Within HSE, Ca2TiO4 (space group P4_122) (uniaxially strained by +1.5% along [001]) is found to have a calculated min. direct gap of 4.918 eV, a strain energy of 0.313 meV atom⁻¹ and a uniaxial tensile stress (negative in compression) of 0.773 GPa.
Within HSE, Sn3GeTe4 (space group P2/c) (uniaxial ε_[001] = +3%, ε_⊥ = 0) is found to have a calculated min. direct gap of 0.415 eV and a median optical transition energy of 1.876 eV.
Within TPSSh, Al7Sb5As2 (space group R3m) ((0001) plane strained biaxially by +2%) is found to have a calculated min. direct gap of 1.108 eV.
Cu2CdSiTe4 (space group Ama2) was studied in HSE, where its calculated min. direct gap equals 1.131 eV.
Within HSE, Na2ThSb2 (space group P-3m1) (+0.75% [1-100]/[11-20] shear strain) (remark: doubtful: the k-points may have missed a band edge, or a crossing of bands) is found to have a calculated min. direct gap of 1.603 eV.
Within r2SCANh, SrO2 (space group I4/mmm) is found to have a calculated min. direct gap of 4.302 eV.
Within DSH, ZnGa2SnO6 (space group R3) (uniaxial ε_[11-20] = +3%, ε_⊥ = 0) is found to have a calculated min. direct gap of 4.495 eV.
Within HISS, Hf3ZrO8 (space group Amm2) ((001) plane strained biaxially by +2%) is found to have a calculated min. direct gap of 6.720 eV.
Y3TaO7 (space group Cmcm) was studied in rSCAN, where its calculated min. direct gap equals 4.178 eV.
Rb4HfS4 (space group I-42m) (1 GPa) was studied in HSE, where its calculated min. direct gap equals 3.557 eV.
GaAl4As4Sb (space group Imm2) was studied in HSE, where its calculated min. direct gap equals 1.647 eV.
Within HSE, Be2HgZn2Se5 (space group R3m) (uniaxially strained by +0.75% along [11-20]) is found to have a calculated min. direct gap of 1.544 eV.